Simulation summary

formula	symmetry	method	refractive index at long wavelengths	electronic permittivity	refractive index at 589 nm	birefringence at long wavelengths	birefringence at 589 nm	onset of direct absorption at 1 per μm [eV]
CdAg4Si2S7	Cc, No. 9	r2SCAN shifted to the HSE06 gap	2.39	5.73	2.53	0.060	0.079	2.77